Calculated properties

wurtzite CoO(0001) with 5.7 bridging OH per nm² (a model of cobalt's native oxide), reaction OH* + BuSH → SBu* + H2O (BuSH = butanethiol), 1.40 nm² cell by r2SCAN+rVV10 (remark: this method missed its lab check on barriers; includes a rearrangement of the surface) => activation barrier from the adsorbed state 0.10 eV
bare α-quartz SiO2(0001), closed by siloxane bridges, etch step (*O)4Si + HF(g) → (*O)3SiF + *OH (HF breaking the Si-O back bond), 1.44 nm² supercell by RPBE//r2SCAN+rVV10 (remark: r2SCAN+rVV10 missed its lab check on barriers; a higher saddle may lie on the way) => activation energy from the adsorbed state 2.30 eV, energy of the TS referenced to the separated reactants 2.26 eV, backward barrier from an intermediate 0.55 eV
Si(111) with one H on each top Si atom, etch step (*Si)SiF3 + HF(g) → *SiH + SiF4(g) (HF breaking the last Si-Si back bond; once the site has reacted with 2 HF), 1.15 nm² supercell by ωB97M-V//r2SCAN+rVV10 (remark: r2SCAN+rVV10 missed its lab check on barriers) => activation energy from the adsorbed state 1.76 eV, energy of the TS referenced to the separated reactants 1.54 eV, reverse activation energy from the adsorbed products 3.54 eV
a-HfO2 (6.7 OH/nm²), reaction Ti(NMe2)4 → Ti(NMe2)3* + NMe2* (Ti(NMe2)4 = tetrakis(dimethylamido)titanium), surface cell area 1.19 nm² by HSE06-D3(BJ)//r2SCAN+rVV10 (remark: r2SCAN+rVV10 missed its lab check on barriers; a lower path may exist; includes a rearrangement of the surface; one patch of a glass that a learned potential made) => activation barrier from the adsorbed state 0.98 eV
stepped (0001) surface of 4H-SiC (bilayer step height), all other surface sites capped by H, reaction H(g) + CH3* → CH2* + H2(g) (abstraction by a radical) at a surface C atom at a step's edge, H bonded to a neighbouring C, A = 2.62 nm² per cell by rev-vdW-DF2//r2SCAN+rVV10 (remark: r2SCAN+rVV10 missed its lab check on barriers) => activation energy from the adsorbed state 0.11 eV, apparent barrier referenced to separated reactants 0.04 eV, reverse activation energy from the adsorbed products 0.64 eV, overall energy barrier including desorption (largest rise from any state to a later one) 0.11 eV
2×1-reconstructed Si0.5Ge0.5(100) surface, one H per dimer atom, etch step (*Ge)(*GeH)(*Si)SiH + Cl2(g) → (*Ge)(*Si)SiHCl + *GeHCl (Cl2 breaking the Si-Ge dimer bond), starting geometry around one Si atom: bonds of 1.49 Å (Si-H), 2.36 Å (Si-Si), 2.40 and 2.45 Å (Si-Ge), in a cell of 1.22 nm² by HSE06-D3(BJ)//r2SCAN+rVV10 (remark: r2SCAN+rVV10 missed its lab check on barriers; a lower path may exist; one random arrangement of the alloy) => activation energy from the adsorbed state 0.47 eV, energy of the TS referenced to the separated reactants 0.23 eV, energy barrier for the back reaction 3.50 eV, overall energy barrier (largest energy rise from any state to any later state) 0.47 eV
β-Si3N4(0001) with OH and NH coverages of 6.0 and 6.0 nm⁻², etch step (*N)2(*NH)SiF + HF(g) + NH3(g) → (*N)(*NH)SiF2 + *NH + NH3(g) (HF breaking the Si-N back bond (to *N), with NH3 as the proton's relay), cell area 1.50 nm² by r2SCAN+rVV10 (remark: this method missed its lab check on barriers; the surface is metastable, as it has a lower form) => activation energy from the adsorbed state 1.04 eV, ΔE‡ measured from the separated reactants -0.37 eV, reverse activation energy relative to the adsorbed products 0.20 eV
hydroxylated m-ZrO2(-111) with 4.5 bridging OH/nm², reaction O-H* + HfCp(OMe)3 → O-Hf(C5H5)(OMe)2* + MeOH (HfCp(OMe)3 = (cyclopentadienyl)trimethoxohafnium), surface cell area 1.33 nm² by r2SCAN+rVV10 (remark: this method missed its lab check on barriers; a lower path may exist; includes a rearrangement of the surface) => activation barrier from the adsorbed state 1.10 eV
bare Ru(0001), reaction CHO2* + H2 → HCOOH + H* at a full inhibitor layer of HCOOH (bound by HCOOH → CHO2* + ½ H2; 7.6 per nm²), 1.57 nm² cell by r2SCAN+rVV10 (remark: this method missed its lab check on layers' densities and losses) => activation barrier from the adsorbed state 0.93 eV, transition-state energy referenced to the reactants at infinite separation 0.53 eV, ΔE_rxn (separated reactants → adsorbed products) 0.50 eV, energy of the separated products relative to the separated reactants 1.07 eV, desorption energy of the gaseous by-product 0.57 eV
hydroxylated (0001) surface of α-Al2O3 with a bridging OH density of 15.3 nm⁻², reaction O-H* + O-SiHCl2* → (O)2SiHCl* + HCl (later ligand exchange; following O-H* + SiHCl3 → O-SiHCl2* + HCl; the grafted Si is bonded to one O of the surface), 1.37 nm² supercell by RPBE//r2SCAN+rVV10 (remark: r2SCAN+rVV10 missed its lab check on barriers) => activation energy Ea 0.53 eV, reverse activation energy from the adsorbed products 0.28 eV, overall energy barrier including desorption (largest rise from any state to a later one) 0.53 eV
clean Ge(001)-(2×1), reaction Si3H8(g) → SiH(SiH3)2* + H* (dissociative adsorption) at neighbouring atoms of two dimers in one row (bare Ge and bare Ge), 2.56 nm² supercell by rev-vdW-DF2//r2SCAN+rVV10 (remark: r2SCAN+rVV10 missed its lab check on barriers) => activation energy from the adsorbed state 0.60 eV, apparent barrier referenced to separated reactants -0.03 eV, activation energy for the back reaction 1.38 eV, overall activation energy, largest rise from any state to a later one 0.60 eV